Simulation summary

| Compound | Space group | Case | Theory | Remark | Result |
|---|---|---|---|---|---|
| NaZr2TiF11 | C2/m | neutral Ti interstitial, 30-atom cell | HSEsol | doubtful: a hybrid seldom loses a moment, so this one has probably kept a false state from its start | calculated maximum bandgap in the neighbourhood of the Fermi energy 4.952 eV; calculated HOMO-LUMO gap 0.725 eV; total magnetization of the cell 0.000 μ_B; maximum local spin moment 1.673 μ_B |
| SrV2O6 | C2/m | (010) facet, 5.4 Å film | r2SCAN+D3(BJ) | - | γ_surf 0.76 J m-2 |
| InSbTe2 | R3m | (11-20) facet, 6.4 Å film | WC | - | EA 4.22 eV |
| VZnGa2 | I-4m2 | - | DFT (r2SCAN) | - | calculated bandgap 0.00 eV |